According to r²SCAN, SrAg3Ga2 in P6/mmm has a heat of formation of -0.24 eV/atom.
At the MACE-MPA-0 (machine-learned potential) level, CaAlCuS3 in Cmcm shows a heat of formation of -1.10 eV/atom.
At the GGA-PBEsol level, Nb3NiO8 in Cm shows a heat of formation of -2.32 eV/atom.
According to PET-OMat-S (machine-learned potential), Pd5Ni4 in C2/m has a heat of formation of 0.03 eV/atom.
At the GGA-PBEsol level, YScCO in R-3m shows a heat of formation of -1.86 eV/atom.
At the LDA level, Sc5SeTe4 in R-3m shows a heat of formation of -1.35 eV/atom.
According to GGA-PBEsol, Fe3MnNi12 in P4/mmm has a heat of formation of -0.09 eV/atom.
According to HSE, ZrNbTi2V2Ru2 in P-4m2 has a heat of formation of -0.51 eV/atom.
At the vdW-DF-cx level, PdCrSe4 in P2/m shows a heat of formation of -0.37 eV/atom.
According to r2SCAN+SOC, ScAg5 in C2/m (remark: doubtful: it includes the strain energy of another functional's geometry) has a heat of formation of -0.10 eV/atom.
According to GGA-PBEsol, Ti4GaC2S in P-6m2 has a heat of formation of -1.12 eV/atom.
According to r²SCAN, YCuZnGe2 in I4mm has a heat of formation of -0.38 eV/atom.
At the GGA-PBEsol level, Cu2MnF6 in C2/m shows a heat of formation of -1.79 eV/atom.
At the RPA@r2SCAN level, GeZnSi2O6 in P3m1 shows a heat of formation of -1.67 eV/atom.
At the SCAN level, ZrAgGe in I4/mmm (remark: doubtful: it includes the strain energy of another functional's geometry) shows a heat of formation of -0.57 eV/atom.
According to BEEF-vdW, ScRhCoSi2 in C2 (remark: doubtful: it includes the strain energy of another functional's geometry) has a heat of formation of -0.84 eV/atom.
According to optB88-vdW, ZrTiSe2S2 in P2/m (remark: doubtful: it includes the strain energy of another functional's geometry) has a heat of formation of -1.53 eV/atom.
According to r²SCAN, VWB2 in Amm2 has a heat of formation of -0.69 eV/atom.
According to LDA, C6H8B2O4 in P-1 (remark: doubtful: it includes the strain energy of another functional's geometry) has a heat of formation of -0.83 eV/atom.
According to r2SCAN+SOC, AuZnGa2 in Cmcm has a heat of formation of -0.12 eV/atom.
At the SG4 level, Ca4In4AsP3 in Pm (remark: doubtful: it includes the strain energy of another functional's geometry) shows a heat of formation of -0.62 eV/atom.
At the rev-vdW-DF2 level, Nb2Pt2Se5Te3 in Pm shows a heat of formation of -0.47 eV/atom.
According to MACE-MPA-0 (machine-learned potential), NaSeO4 in P-1 has a heat of formation of -1.07 eV/atom.
At the r²SCAN level, FeCo5Ga6 in Immm shows a heat of formation of -0.16 eV/atom.